When CuIn2 (space group Amm2) is calculated with PBEsol, the maximum distance from In to its first-shell neighbors is 3.300 Å.
When Sc3InN4 (space group Cmmm) (+1% uniaxial strain along [001]) is calculated with PBE, the maximum distance from In to its first-shell neighbors is 2.346 Å and the average transverse strain is -0.203 %.